{"formula": "ReFe2Al3", "sg": "P2/m", "xc": "GGA-PBEsol", "average volume per atom [Å³/atom]": 12.5}
{"formula": "triclinic As4 Ni2 Pd2 Ti1 Zr2", "sg": "P1, No. 1", "case": "neutral Ni self-interstitial (Ni(i)), 33-site supercell, all Δμ = 0 relative to the elemental phases", "xc": "GGA-PBEsol", "defect formation enthalpy ΔHf [eV]": 0.03}
{"formula": "KCuTe", "sg": "P-6m2", "case": "(11-20) surface, 11.0 Å film", "xc": "GGA-PBEsol", "γ_surf [J m⁻²]": 0.40}
{"formula": "(100)-oriented orthorhombic Ir1 P1 Te1 surface", "sg": "Pmn21, No. 31", "case": "9.6 Å slab", "xc": "WC", "work function [eV]": 4.86}
{"formula": "tetragonal Se4 Ti5", "sg": "I4/m, No. 87", "xc": "r²SCAN+D3(BJ)-ATM", "density of states within about 0.2 eV of the Fermi energy [states/eV per atom]": 0.696}
{"formula": "Mg2Au3Bi", "sg": "P4/mmm", "xc": "PET-OMat-S (machine-learned potential)", "average volume per atom [Å³/atom]": 20.2}
{"formula": "rhombohedral Ca3 N2", "sg": "R-3c, No. 167", "xc": "vdW-DF3-opt2", "calculated max. energy gap near EF [eV]": 0.812, "calculated ε(lowest unoccupied) − ε(highest occupied) [eV]": 0.812, "observed": "Ca3 N2 (α, anti-bixbyite, Ia-3): band gap = 1.55 eV"}
{"formula": "Sr2Cu2CoO2S2", "sg": "I4/mmm", "case": "(100) surface, 5.7 Å film", "xc": "HSE12", "remark": "doubtful", "calculated Eg [eV]": 1.31}
{"formula": "tetragonal Al5 Mo1 Ti2", "sg": "P4/mmm, No. 123", "case": "neutral vacancy on the Mo sublattice (V(Mo)), 32-atom supercell", "xc": "TM", "density of states within about 0.4 eV of the Fermi energy [states/eV per atom]": 0.649}
{"formula": "monoclinic Ag1 Rb1 Se2 Zn1", "sg": "C2/m, No. 12", "case": "Pb at the Ag position (Pb(Ag)), 1 out of 6", "xc": "PET-OMat-S (machine-learned potential)", "substitution energy [eV]": 0.68}
{"formula": "Ag1 Ni1 Zn4", "case": "film with its surfaces parallel to the (100) planes, ~13 Å slab cut parallel to the {001} planes of the tetragonal parent structure", "xc": "HSE", "calculated Eg [eV]": 0.00}
{"formula": "monoclinic As2 Ca1", "sg": "P21/m, No. 11", "xc": "SevenNet-0 (machine-learned potential)", "remark": "doubtful: it relaxed to a cell whose proportions differ from the given one's by over 8%", "average volume per atom [Å³/atom]": 23.6}